formula; symmetry; system; method; result
trigonal Sn3Si3C4Ge2; P3m1; uniaxial strain ε = -1% along [1-100]; rev-vdW-DF2; "unit cell dimension a 3.332 Å; unit cell dimension c 20.76 Å; ρ 5.238 g/cm^3; mean nearest-neighbour (NN) spacing 2.080 Å; smallest first-neighbour distance of carbon 1.791 Å; longest C–neighbour distance in the first coordination sphere 2.094 Å"
orthorhombic HfTi3O8; Cmmm; uniaxial strain ε = -1.5% along [010]; PBEsol; volume per atom 10.7 A^3/atom
Na4Br3Cl; Pm-3m; +2% biaxial strain in the (001) plane, other dimensions held; MACE-MPA-0 (machine-learned potential); "ΔE vs. the undeformed cell 3.007 meV/atom; mean in-plane stress (negative in compression) 0.844 GPa"
hexagonal GaBNAs; P-6m2; -; PBE+D3(BJ); "ρ 4.195 g/cm^3; mean nearest-neighbour (NN) spacing 1.901 Å; unit cell dimension a 3.292 Å; unit cell dimension c 7.147 Å; average distance from the Ga site to its 3 nearest neighbors 1.901 Å"
hexagonal TaW2N3; P-6m2; -; PBEsol; volume per atom 10.3 A^3/atom
Ti4C3N; Pm-3m; -1.5% uniaxial strain along [001]; LDA; "density of states N(E) averaged over approximately EF ± 0.2 eV 0.215 states/eV per atom; ΔE vs. the undeformed cell 4.030 meV/atom; uniaxial stress (tension positive) -9.286 GPa"
rhombohedral Sc2InGaO6; R3; under uniaxial strain of -3% in the [0001] direction, other dimensions fixed; PBE; electron effective mass m* 0.40 mₑ
thortveitite-type Cd2As2O7; C2/m; -; r2SCAN; formation enthalpy -1.42 eV/atom